Computed values

According to DFT-PBE, the cubic LaAu2Sn(110) surface (Fm-3m, no. 225) (d_slab = 10.3 Å) has a density of states within about 0.2 eV of the Fermi level of 0.504 states/eV per atom.
At the RPBE level, the rhombohedral Cd2NF(11-20) surface (R-3m, no. 166) (d_slab = 6.9 Å) (remark: doubtful) shows a density of states within about 0.2 eV of the Fermi level of 0.184 states/eV per atom.
At the DFT-PBE level, the orthorhombic TaB(001) surface (Cmcm, no. 63) (d_slab = 4.7 Å) shows a density of states within about 0.2 eV of the Fermi level of 0.374 states/eV per atom.
According to DFT-PBE, monoclinic FeNiB2 (P21/m, no. 11) has a density of states within about 0.2 eV of the Fermi level of 0.502 states/eV per atom.
According to DFT-PBEsol, the (11-20) surface of PdPtSbI (P3m1) (4.2 Å film) has a density of states within about 0.2 eV of the Fermi level of 0.651 states/eV per atom.
At the DFT (LDA) level, SnGe3 (R3m) shows a density of states within about 0.2 eV of the Fermi level of 0.061 states/eV per atom.
At the revPBE level, the orthorhombic MoCo2B4(100) surface (Immm, no. 71) (d_slab = 7.6 Å) shows a density of states within about 0.2 eV of the Fermi level of 0.521 states/eV per atom.
According to DFT (r2SCAN), tetragonal IrCu (P4/mmm, no. 123) has a density of states within about 0.2 eV of the Fermi level of 1.444 states/eV per atom and a mean Fermi velocity of 3.611 10⁵ m/s.
According to DFT-PBEsol, the L10 PdAu(110) surface (d_slab = 8.0 Å) (remark: doubtful) has a density of states within about 0.2 eV of the Fermi level of 0.964 states/eV per atom.
According to DFT-PBE, the orthorhombic Ti4VCN4(001) surface (Immm, no. 71) (d_slab = 7.4 Å) has a density of states within about 0.2 eV of the Fermi level of 0.597 states/eV per atom.
At the WC level, the (11-20) surface of TiRh (P-6m2) (10.0 Å film) shows a density of states within about 0.2 eV of the Fermi level of 1.287 states/eV per atom.
According to DFT-PBEsol, a (100)-oriented film of AgCu2Sn (~9 Å thick, indexed on the ordered crystal's axes, outermost Sn replaced by In) has a density of states within about 0.2 eV of the Fermi level of 0.395 states/eV per atom.